According to RPBE//r2SCAN+rVV10, the etch step (*Si)2(*SiCl)Si• + Cl2(g) → (*Si)2(*SiCl)SiCl + Cl(g) (the dangling bond taking Cl from Cl2) on dimerized Si(100)-(2×1) with one terminal Si-Cl bond per dimer atom (periodic slab with a lateral area of 1.18 nm²) (remark: r2SCAN+rVV10 missed its lab check on barriers; a higher saddle may lie on the way; a state is metallic, and so sensitive to the k-mesh; semilocal DFT tends to lower or remove radicals' barriers; the by-product is still bonded) has an Ea,rev (from adsorbed products) of 2.18 eV and an overall energy barrier (largest increase from any state to a subsequent one, including desorption) of 0.51 eV.

According to r2SCAN on r2SCAN+rVV10 geometries, a surface Pt atom (bonded to 9 Pt, and to C of the adsorbate; 0.2 Å above the adsorbate-free surface's top heavy atom) beside the adsorbed product of the step ZnEt2 → ZnEt* + Et* on pristine Pt(111) (adsorbate coverage of 0.94 per nm²) (remark: the program warned about the relaxation's electronic state; the product may have lower forms) has a ground-state q_Bader(Pt) of 0.06 e and a net Bader charge of the core-ionized platinum atom, core-hole charge included of 0.08 e.

According to r2SCAN, the complex formed by O replacing As and O replacing As (OAs–OAs) in GaAs (charge +2, C2v symmetry, local vibrational mode: the 4th highest of 6, shared by the defect's O and O) has a harmonic vibrational wavenumber of 385 cm-1 and a harmonic mode frequency ω (¹⁸O/¹⁸O defect instead of ¹⁶O/¹⁶O) of 364 cm-1.

At the PBEsol level, the band of the wag of CH2 bonded to C and O (mixed with the umbrella of CH3 bonded to C; 3 modes per cell) at the reacting site after the step O-H* + Hf(OEt)4 → O-Hf(OEt)3* + EtOH on hydroxylated α-cristobalite SiO₂(101) (single silanols, 4.9 OH/nm²) (lateral cell size 1.6 nm²) (remark: such values missed their lab check in r2SCAN+rVV10; the product may have lower forms) shows a harmonic vibrational frequency (intensity-weighted average) of 1340 cm-1.

According to HSE06 on r2SCAN+rVV10 geometries, the noncentrosymmetric orthorhombic Pca2₁ polymorph of ZrO₂ (biaxial strain -2% in the (101) film plane, domain-wall-free polarization switching through the t-phase) has a calculated band-gap energy (at the transition state) of 5.96 eV.

At the harmonic transition-state theory on RPBE//rev-vdW-DF2 level, the reaction Ir(EtCp)(chd)* → Ir(cyclo[C(CH2CH2)CHCHCHCH])(chd)* + H* on Ir(100) (chd: 1,3-cyclohexadiene) (remark: an adsorbed state has a lower form, perhaps behind a barrier) shows a log10 of the forward rate constant in s⁻¹ at 200 °C of 2.0, a log10 of the forward rate constant in s⁻¹ at 300 °C of 3.8 and a log10 of the forward rate constant in s⁻¹ at 400 °C of 5.0.

At the HISS level, interstitial O near the interface of amorphous Al2O3 on β-Ga2O3(-201) (4.2 Å into the β-Ga2O3 from interface 1, bonded to 2 O at charge +2, bonded to 3 Ga at charge -2) (remark: one site in one model; a metastable level in HSE06; the same calculation in HSE06 missed its lab check) shows a (0/-1) trap energy level above the β-Ga₂O₃ valence band (ET − EV) of 4.31 eV.

At the optB88-vdW//rev-vdW-DF2 level, the reaction SiH2Cl2* → SiH2Cl* + Cl* on Si-terminated PtSi(011) (axes b < a < c) precovered with 3.8 CH2CHCH2 per nm² (1.58 nm² cell) (remark: not checked against measurements) shows a ΔE_rxn (species adsorbed separately) of -0.85 eV.

According to DD-r2SCAN, an Al-site vacancy (VAl) in rhombohedral LaAlO₃ (spin state with total moment 3 μB for defect charge +2 and 2 μB for defect charge +1) (remark: the same atoms are lower as another defect; the spin is unsure; from an extrapolated curve; such barriers missed their lab check, and real ones can be far lower) has a classical thermal barrier for electron capture from the 1D configuration-coordinate model, starting charge state +2 of 2.37 eV, a classical barrier to hole trapping by the defect in charge state +1, from configuration-coordinate curves of 0.01 eV and a Marcus hole-capture barrier, q = +1 of 0.02 eV.

According to r2SCAN+rVV10, P42/nmc tetragonal ZrO₂ containing 3.12% silicon and 3.12% cerium on the metal sites (no applied stress, one SQS realization with cell contents Zr₃₀SiCeO₆₄) (remark: this method missed its lab check) has a ⟨ε^S⟩, static relative permittivity of 41.3, a lowest principal static dielectric constant at constant strain of 20.8, an intermediate principal component of the static permittivity tensor (clamped) of 51.1 and a largest eigenvalue of the static dielectric tensor at fixed strain of 51.9.

At the HSE06 level, Cu replacing Al (CuAl) in AlAs (lowest-energy configuration for each charge state) (remark: the spin is unsure; not checked against measurements) shows a P_min (q = 0), lowest principal value of the elastic dipole tensor Pij (P > 0 for expansion) of -3.9 eV, a P2 (q = 0), elastic dipole tensor eigenvalue with P1 ≤ P2 ≤ P3 (positive for expansion) of -3.1 eV and a maximum eigenvalue of the elastic dipole tensor Pij for q = 0 (positive = expansive) of 2.7 eV.

At the HSE06 level, Ni at an interstitial site (Niᵢ) in orthorhombic Si₂N₂O (Cmc2₁) (in the most stable geometry along its diffusion pathway) (remark: a rival form or path lies close; not checked against measurements) shows a relaxation volume ΔV_rel of the 0 charge state of -0.5 Å^3.

At the collision theory for hard spheres 5 Å across level, the metathesis reaction W(CH₃)₂F₄ + Al(CH₃)₃ → W(CH₃)₃F₃ + Al(CH₃)₂F in the gas phase (remark: not checked against measurements; no saddle was found, and the real rate may be far lower; a second search found a slower path, over a saddle) shows an upper bound on log10 k_HPL at 100 °C (k in cm³/molecule/s) of -9.5, an upper bound on log10 k_HPL at 200 °C (k in cm³/molecule/s) of -9.5, an upper bound on log10 k_HPL at 300 °C (k in cm³/molecule/s) of -9.4 and an upper bound on log10 k_HPL at 400 °C (k in cm³/molecule/s) of -9.4.

At the r2SCAN with HSE06 band edges level, Pd at an interstitial site (Pdᵢ) in ordered Hf₀.₅Zr₀.₅O₂ (P2₁) (ordered alloy, at the chemical-potential limit that minimizes the defect formation energy, μ_Pd = 0 eV referenced to the element) (remark: a lower state may be missing; an unsure finite-size correction; not checked against measurements) shows a formation energy (charge +4, Fermi level at VBM) of -2.48 eV.

At the PBEsol ΔSCF on r2SCAN+rVV10 geometries level, an O atom (bonded to H and C, and to 2 La of the surface) of intact adsorbed HCOOH on clean (0001) surface of hexagonal La₂O₃ (adsorbate coverage of 0.83 per nm²) (remark: its lab check passed, but had no case like this; at best metastable, as a reacted form is lower; a bond of the surface opens; a little less sure, as it converged slowly) shows an O 1s binding energy (referenced to the vacuum level of the adsorbate-free surface, calibrated to one measured line) of 537.03 eV.

According to PBEsol, a 3-atom Al cluster on TiN(111) terminated by a complete F layer at the positions of the next N layer (no reaction with the surface) (remark: the same calculation in r2SCAN+rVV10 missed its lab check; a lower flat form between the capping groups may have been missed; rests on an intact structure that is metastable against reacting with the surface; the flat form may be barely stable, or a saddle; an idealized termination) has a ΔE(upright or heaped − flat-lying) of -0.28 eV.